Computed values

compound; space group; case; theory; remark; result
Bi₃SbSeSTe₄; -; 2D sheet; LAK; doubtful: it includes the strain energy of another functional's geometry; mixing enthalpy ΔH_mix with respect to Bi₃SbSe₂Te₄ and Bi₃SbS₂Te₄ in the same 2D structure 4.301 meV per atom
ZnSiN₂; No. 156; (11-20) surface, 10.7 Å thick; r2SCAN+D3(BJ); -; E_vac − E_VBM 5.1 eV
VReSi₄; No. 12; (100) surface, 11.6 Å thick; DFT (PBEsol); doubtful: it includes the strain energy of another functional's geometry; surface energy σ 2.7 J/m^2
CsCl-type NiAl; -; (110) surface, 12.3 Å thick; DFT (PBE); -; surface energy σ 1.6 J/m^2
As₂Se₃; No. 166; 2D sheet, 3L; PBE+D3(BJ); -; E_vac − E_VBM 5.1 eV
SrAlGe; P-6m2; (11-20) surface, 8.7 Å film; PET-MAD-S 1.6 (machine-learned potential); -; surface energy σ 0.9 J/m^2
AlB₂N₂P; No. 44; (100) surface, 3.8 Å thick; DFT (PBEsol); doubtful; work function 5.3 eV
Mg2SnBr6; C2/m; sheet, 2 layers; PBE0@PBE; -; theoretical energy band gap 4.2 eV
Nb4CN3; Pm-3m; -; MACE-MPA-0 (machine-learned potential); doubtful: the cell and its end members may not have kept one structure; energy of mixing ΔE_mix (reference states: NbC and NbN, both in space group Fm-3m) 28.59 meV per atom
BaPt₅; No. 191; -; PBE+SOC; doubtful: the average over energy may be far from the value at the Fermi level itself, and can even change the other way; DOS near EF (about ±0.4 eV) 0.783 states/eV per atom
ordered CdCl₁.₅Br₀.₅; No. 156; Se_Br center, 1 in every 4 substituted; PBE+D3(BJ); -; substitution energy E_sub 2.4 eV
trigonal Se; P3221; Br substituting for Se, 1 in 27; RPBE+D3(BJ); doubtful; "cell spin magnetic moment 0.184 μ_B; highest spin moment of any atom 0.048 μ_B"
Fe3N; P6322; C substituting for N, 16.7% C; DFT (PBEsol); -; "lattice parameter a 4.577 Å; length of lattice vector c 4.264 Å; ⟨dNN⟩ (dopant site, 6-fold coordination) 1.890 Å; per-atom volume change ΔV/V0 0.028 %"
SnGe₂Si₃N₈; No. 5; Vac_N⁰ center (site 3 of 4), pure-element reservoirs, 28-atom supercell; MACE-MPA-0 (machine-learned potential); -; E_form 1.5 eV
kalsilite (KAlSiO₄); No. 173; -; r2SCAN+rVV10; -; "theoretical largest eigenvalue gap in the neighborhood of the Fermi level 5.083 eV; theoretical E_gap (HOMO-LUMO) 5.083 eV"
NaGeI₃; No. 11; 2D sheet, 2L; PBE0@PBE; -; theoretical Eg^dir 4.164 eV